{"compound": "Co₂Sc₃Si₃", "space_group": "Cmcm", "method": "DFT (r2SCAN)", "largest magnetic moment from the spin density integrated over an atomic sphere [μ_B]": 0.85, "energy of the lowest competing magnetic order relative to the lowest altermagnetic order [meV per magnetic atom]": -9.8}
{"compound": "GaFeLi₂O₄", "space_group": "P2/m", "method": "r2SCAN+U", "largest magnetic moment from the spin density integrated over an atomic sphere [μ_B]": 4.00}
{"compound": "Mn₂OF₃", "space_group": "Cmcm", "method": "r2SCAN+U", "largest magnetic moment from the spin density integrated over an atomic sphere [μ_B]": 4.02, "energy of the lowest competing magnetic order relative to the lowest altermagnetic order [meV per magnetic atom]": -20}
{"compound": "MoZnKF₆", "space_group": "Imma", "method": "r2SCAN+U", "largest magnetic moment from the spin density integrated over an atomic sphere [μ_B]": 1.74, "average spin splitting within 1 eV below the valence band maximum [eV]": 0.016, "splitting between spin-up and spin-down bands averaged over the bottom 1 eV of empty states [eV]": 0.023, "energy of the lowest competing magnetic order relative to the lowest altermagnetic order [meV per magnetic atom]": 0.0}